low-density amorphous InGaZnO4 (5.53 g/cm³), In atom (bonded to 5 O; 3.96 Å from the defect) at an O vacancy holding two H (charge 0; as two H on metals; the missing O was bonded to 4 In; nearest metals In at 2.1 Å, In at 2.3 Å, In at 2.3 Å, In at 2.5 Å and Zn at 3.5 Å)
functional: HSE06 on r2SCAN geometries
remark: such values missed their lab check, which had only other elements; a learned potential made the glass; the structure isn't a minimum in HSE06
quadrupole coupling C_Q of ¹¹⁵In: -169 MHz